Ta2Mo2WCrN6 [Cm] was studied in PET-OMat-S (machine-learned potential), where its bulk modulus equals 335 GPa.
The (110) facet of WFe2Al [P4/mmm] (t_film = 12.1 Å) was studied in BLYP, where its work function Φ equals 4.03 eV.
Within HSE06, the (11-20) facet of BaYPt2P2 [P-3m1] (t_film = 4.1 Å) is found to have a calculated band-gap energy of 0.00 eV.
Within HSE12, Sc3Te4 [C2/m] is found to have an average DOS within approximately ±0.2 eV of the Fermi level of 0.348 states/eV per atom.
A neutral vacant As site (Va(As)) (next to 2 Ca, 1 Hf and 3 Y) in CaY2HfAs4 [P2/m] (supercell of 32 atoms) was studied in AM05, where its average DOS within approximately ±0.4 eV of the Fermi level equals 0.246 states/eV per atom.
Within r2SCAN, Sc4C2F [R-3m] (remark: without LO-TO splitting) is found to have a highest-frequency Γ mode without LO–TO splitting of 539 cm⁻¹.
Within PBEsol+D3(BJ), Ga replacing N (Ga(N)) in AgBC4N4 (silver tetracyanoborate) [P-43m] (1 of 16 replaced) (remark: doubtful: it includes the strain energy of another functional's geometry) is found to have a substitutional energy of 4.35 eV.
Within HISS, the (11-20) facet of NiAgCu2In2 [P3m1] (t_film = 4.4 Å) is found to have a work function Φ of 4.19 eV.
Within PET-MAD-S 1.6 (machine-learned potential), Y4CuIn [P21/m] is found to have a lowest optical-branch frequency at the BZ center (negative for an imaginary mode) of 11.82 cm⁻¹.
Within r2SCAN, Ge substituting for Se in zinc-blende ZnSe [F-43m] (1 in 16) is found to have a cell spin magnetic moment of 2 Bohr magnetons and a highest spin moment of any atom of 0.469 Bohr magnetons.
The (101) facet of Ca3Ag2 [P4/mbm] (t_film = 11.4 Å) was studied in MS0, where its average DOS within approximately ±0.2 eV of the Fermi level equals 0.662 states/eV per atom.
Within r2SCAN, the (11-20) facet of SrPdSb [P-6m2] (t_film = 9.1 Å) is found to have an average distance from each atom to its closest neighbor of 2.807 Å, a slab thickness d between the centres of the outermost atoms of 7.276 Å and a minimum nearest-neighbour distance of 2.573 Å.
Within mTASK, a neutral Sc antisite on the Mg site (Sc(Mg)) (next to 4 Mg and 4 Zn) in Mg2ScZn [F-43m] (supercell of 32 atoms) is found to have an average DOS within approximately ±0.4 eV of the Fermi level of 0.391 states/eV per atom.
The (100) surface of In8Sn3 [C2/m] (15.3 Å film) was studied in r2SCAN, where its average distance from each atom to its closest neighbor equals 3.131 Å and its minimum nearest-neighbour distance equals 3.047 Å.
Within HSE06, the (010) facet of TlCNS [Pbcm] (t_film = 10.0 Å) is found to have a calculated smallest direct gap of 3.175 eV.
LaGa6 [P4/nbm] was studied in HSE06 (remark: doubtful), where its average DOS within approximately ±0.4 eV of the Fermi level equals 0.102 states/eV per atom.
Mg5Zr4 [I4/mmm] was studied in PET-OMAD-S (machine-learned potential), where its elastic stiffness c44 equals 47.29 GPa, its Poisson's ratio (Hill) equals 0.308, its longitudinal wave speed cL in a polycrystal equals 4.627 km s⁻¹, its polycrystalline transverse sound velocity equals 2.437 km s⁻¹ and its elastic Debye temperature θD equals 288.8 K.
The (100) surface of Co3Ag2Al [C2/m] (16.2 Å film) was studied in r2SCAN (remark: doubtful: the cells may differ in a second way, such as a distortion that only some of them made, so their differences needn't come from the stated change), where its magnetic moment equals 0.88 μ_B/atom.
BaCuAs [I41md] was studied in HISS, where its calculated band-gap energy equals 0.98 eV.
Within PET-OMat-S (machine-learned potential), a neutral Te antisite on the In site (Te(In)) (site 1 of 2) in La2YIn3Te6 [C2/m] (36-site supercell, all Δμ = 0 relative to the elemental phases) is found to have an energy of formation of 0.97 eV.
NbRh [P2/m] was studied in r2SCAN, where its average DOS within approximately ±0.4 eV of the Fermi level equals 0.923 states/eV per atom.
Within r2SCAN+rVV10, NbW4S8Se2 [Cm] is found to have an a of 27.25 Å, a b of 3.238 Å and a unit-cell edge length c of 6.489 Å.
Within r2SCAN, the (110) facet of Ti3ZnAl2 [P4/mmm] (t_film = 7.9 Å) is found to have an average DOS within approximately ±0.2 eV of the Fermi level of 1.100 states/eV per atom.
A neutral Ge antisite on the Si site (Ge(Si)) (site 3 of 6) in Si6GeSn5 [Cm] (supercell of 36 atoms) was studied in HSE06, where its average DOS within approximately ±0.4 eV of the Fermi level equals 0.061 states/eV per atom.